Simulation summary

Calculations on C1 N1 Nb1 Ti1 in R3m (under 7.5 GPa) with DFT-r2SCAN yield an average DOS within approximately ±0.2 eV of the Fermi level of 0.329 states/eV per atom and a ⟨v_F⟩ of 6.603 10⁵ m/s.
Calculations on In1 Sb1 in P2_1/m with BEEF-vdW (remark: doubtful) yield an average DOS within approximately ±0.2 eV of the Fermi level of 0.458 states/eV per atom.